## TiNi2Al5 (space group Cm)
r2SCAN results
lattice constant a: 18.41 angstrom
lattice parameter b: 2.852 angstrom
cell parameter along the c axis: 4.291 angstrom
mass density: 4.468 g/cm³
average distance from each atom to its closest neighbor: 2.502 angstrom
lattice parameter β (conventional cell): 98.08 °

## TiVMo2O6 (space group R3), +2% uniaxial strain along [0001]
mBEEF results
remark: doubtful
net magnetic moment μ: 0.31 μ_B/atom

## SrZrTeO6 (space group P312)
HSE06 results
heat of formation: -2.46 eV/atom

## GeAsSe (space group Pnna), +3% uniaxial strain along [100]
r2SCAN+D3(BJ) results
total energy per atom referenced to zero strain: 3.555 meV atom⁻¹
applied uniaxial stress (σ > 0 for tension): 1.500 GPa

## CuGaP2Se6 (space group P-31c)
r2SCANh results
calculated direct gap E_g,dir: 1.086 eV

## Hf2TaSe6 (space group R-3)
vdW-DF results
N(E) within ~0.2 eV of E_F: 0.435 states/eV per atom

## Pb3Cd2Te5 (space group R-3m)
PET-OMat-S (machine-learned potential) results
average volume per atom: 32.7 Å³/atom

## BaPbTe2 (space group P4/mmm)
TPSSh results
calculated E_gap: 1.67 eV

## CaC2 (calcium acetylide) (space group I4/mmm)
PBEsol results
static dielectric constant κ: 10.0

## YSc2Te3 (space group P-3m1)
MACE-MPA-0 (machine-learned potential) results
VRH shear modulus G: 23.86 GPa
polycrystalline Young's modulus (Hill): 62.95 GPa
elastic stiffness coefficient c11: 89.65 GPa
elastic stiffness coefficient c12: 33.25 GPa
elastic stiffness coefficient c13: 51.01 GPa
elastic stiffness coefficient c33: 71.71 GPa

## LaPd2Al2 (space group P4/nmm), +1.5% biaxial strain in the (001) plane
optPBE-vdW results
total energy per atom referenced to zero strain: 1.500 meV atom⁻¹
mean in-plane normal stress in the tension-positive convention: 1.118 GPa

## TiCo4Ge3 (space group I4/mmm)
PBEsol+DMFT results
largest screened d-shell local moment in the paramagnetic phase: 0.367 μB
largest equal-time local magnetic moment of any d shell: 1.578 μB
mass enhancement m*/m: 1.628

## Mg5RhAg (space group P4/mmm)
LDA results
N(E) within ~0.2 eV of E_F: 0.419 states/eV per atom

## CoNi5 (space group C2/m)
MACE-MPA-0 (machine-learned potential) results
heat of formation: 0.00 eV/atom

## Zr3B2 (space group P4/mbm)
HSE06 results
remark: without LO-TO splitting
ω_max(Γ): 680 cm⁻¹

## Ag2HfCl6 (space group R-3)
LDA results
remark: without LO-TO splitting
ω_max(Γ): 344 cm⁻¹

## KZrCl3 (space group P63/mmc), on the lattice of KTiCl3
SCAN results
remark: doubtful
N(E) within ~0.2 eV of E_F: 0.434 states/eV per atom

## CdSn5O6, atomically thin sheet, +1.6% biaxial strain in its plane
r2SCAN results
calculated direct gap E_g,dir: 1.914 eV

## Ba2SiO2S2 (space group P2_1/m)
HSE06 results
calculated direct gap E_g,dir: 4.357 eV

## Au5Ag4Sn (space group P3m1)
r2SCAN results
heat of formation: 0.08 eV/atom

## PbCd2HgSe4 (space group Ama2)
r2SCAN results
calculated E_gap: 0.81 eV

## Mo3Hf2Ta3C8 (space group P2/m)
HSE12s results
N(E) within ~0.4 eV of E_F: 0.253 states/eV per atom

## C2H12Ga2N2 (space group P2_1/c), at 2 GPa
HSE06+D3 results
calculated direct gap E_g,dir: 5.965 eV

## VPtGa (space group Cmcm)
PBEsol results
heat of formation: -0.50 eV/atom

## Ti6ZnSn (space group P4/mmm), -3% uniaxial strain along [001]
r2SCAN results
average transverse strain: 1.278 %

## CrNi6Si (space group P4/mmm)
MACE-MPA-0 (machine-learned potential) results
elastic stiffness coefficient c44: 128.3 GPa
ν_H: 0.290
longitudinal wave velocity of the polycrystalline aggregate: 6.358 km s⁻¹
polycrystalline shear wave velocity: 3.457 km s⁻¹
θ_D from elastic constants: 516.5 K

## TlCuSe (space group P63/mmc), on the lattice of KCuSe
r2SCAN results
onset of the high-absorption region (α ≥ 10/μm): 1.801 eV
R at 589 nm: 39.61 %
real part of the complex refractive index at 589 nm: 4.215
imaginary refractive index (589 nm): 0.848
real part of the complex refractive index at 193 nm: 1.411
imaginary refractive index (193 nm): 1.896

## Ti3S4Te2 (space group P-3m1), -1.5% biaxial strain in the (0001) plane
mBEEF results
N(E) within ~0.2 eV of E_F: 0.362 states/eV per atom

## C5H5NO3S (space group P2_1/c), at 6 GPa
PET-OMat-S+D3(BJ) (machine-learned potential) results
minimum optical phonon frequency ω_min at the Γ point (imaginary modes negative): 37.90 cm⁻¹

## CoAg2Cu2 (space group I4/mmm), +1% biaxial strain in the (001) plane
HSE06 results
net magnetic moment μ: 0.35 μ_B/atom

## Y4N2STe2 (space group C2/m)
HSE06 results
lattice constant a: 13.84 angstrom
lattice parameter b: 4.005 angstrom
cell parameter along the c axis: 10.38 angstrom
mass density: 5.148 g/cm³
average distance from each atom to its closest neighbor: 2.430 angstrom
lattice parameter β (conventional cell): 131.2 °

## LiEuBi (space group P6_3/mmc)
r2SCAN results
average volume per atom: 27.6 Å³/atom